Calculated properties

We ran PBEsol on a C atom occupying a N lattice site (site 4 of 4) in HfZr5N6 (space group No. 47) (1 of 12 replaced) and found that its a is 3.220 Å, its lattice constant b is 4.555 Å, its c is 9.655 Å, its average of the 6 shortest interatomic distances from the doping site is 2.267 Å and its volume change per atom is 0.688 %.
When Se substituting for Cl in CsO3Cl (space group P21/m) (25% Se) is calculated with r2SCAN, the a is 5.232 Å, the lattice constant b is 6.058 Å, the c is 7.290 Å, the average of the 3 shortest interatomic distances from the doping site is 1.666 Å and the volume change per atom is 1.254 %.
When YAl2N3 (space group No. 36) is calculated with PBEsol, the a is 10.12 Å, the lattice constant b is 5.747 Å and the c is 5.106 Å.
We ran r2SCAN on InAl2N3 (space group No. 36) and found that its a is 3.229 Å, its lattice constant b is 17.18 Å and its c is 5.152 Å.